Computed values

rev-vdW-DF2 run on H transfer from adsorbed SiH₂I₂ to the surface, leaving adsorbed SiHI₂, on Si-terminated C54-TiSi₂(111) already bearing 10.3 CH₃ per square nanometer, lateral cell area: 1.36 nm² (remark: the layer has a lower arrangement that the search missed; the surface itself rearranges; counts from the reactant's rearranged layer; may include a further rebuilding of the surface; the barrier may be too low, as DFT didn't follow the whole path) finished: d(Si–H) at the transition state for the bond being cleaved = 2.43 Å, magnitude of the TS imaginary frequency with the slab atoms held fixed = 12 1/cm, net atomic Bader charges summed over the adsorbate in the transition state = -0.91 e, ZPE(TS) − ZPE(reactant state) = -0.08 eV
rev-vdW-DF2 run on SiH₃Cl* → SiH₂Cl* + H* on Ru/Si-terminated CsCl-type RuSi(110) with 14.4 Si/nm² preadsorbed, lateral cell area: 0.97 nm² finished: d(Si–H) at the transition state for the bond being cleaved = 1.63 Å, magnitude of the TS imaginary frequency with the slab atoms held fixed = 268 1/cm, net atomic Bader charges summed over the adsorbate in the transition state = -0.30 e, ZPE(TS) − ZPE(reactant state) = -0.06 eV
rev-vdW-DF2 run on dissociation of adsorbed SiH₃N(CH₃)₂ into adsorbed SiH₂N(CH₃)₂ and H on CO-precovered Ni/Si-terminated NiSi(111) (8.6 CO/nm²), lateral cell area: 1.16 nm² (remark: the barrier may be too high, as the path starts above the reactants' lowest state; the surface itself rearranges; the layer rearranges into a higher form than its reference, and a lower one may exist) finished: d(Si–H) at the transition state for the bond being cleaved = 2.00 Å, magnitude of the TS imaginary frequency with the slab atoms held fixed = 668 1/cm, net atomic Bader charges summed over the adsorbate in the transition state = 0.04 e, ZPE(TS) − ZPE(reactant state) = -0.06 eV
rev-vdW-DF2 run on H elimination from adsorbed SiH₃CH₃ to adsorbed SiH₂CH₃ on Si-terminated RhSi(011) (MnP-type, lattice axes b < a < c) carrying 20.2 Rh/nm², lateral cell area: 1.58 nm² (remark: the saddle has no imaginary mode on a rigid slab; the saddle is mainly another motion than the bond's breaking; further bonds break past the saddle) finished: d(Si–H) at the transition state for the bond being cleaved = 1.74 Å, net atomic Bader charges summed over the adsorbate in the transition state = 0.39 e, ZPE(TS) − ZPE(reactant state) = -0.03 eV